First-principles data

## pristine W(110) compared with an amorphous Si3N4 surface carrying 4.3 NH2 and 4.3 NH groups per nm², initial uptake of MoOF4 after the inhibitor (dimethylamino)trimethylsilane (100 Pa; a layer with a one-molecule gap in each cell wherever it stays), 10 Pa precursor partial pressure
transition-state theory on rev-vdW-DF2//r²SCAN+rVV10 (no better than guessing on published processes) results
remark: this method missed its lab check on sticking probabilities; first steps on ideal surfaces, not a film's selectivity; one patch of a glass that a learned potential made; the slab has a lower form; this approach missed its lab check on selectivity; uptake on W(110) may be too high
log10 of the uptake rate on W(110) over that on Si3N4 (250 °C): 0.0
log10 of the uptake rate on W(110) over that on Si3N4 (400 °C): 0.1
log10 of the uptake rate on W(110) over that on Si3N4 (550 °C): 0.2